First-principles data

Task: estimate the GGA-PBEsol result for S substituting for Al at the Σ5 (310)[001] symmetric tilt grain boundary in RuAl with the CsCl structure (1 solute atom per 0.84 nm²) (remark: not checked against measurements).
Answer: energy change on moving the solute from a substitutional site in bulk RuAl to the most stable segregation site -0.83 eV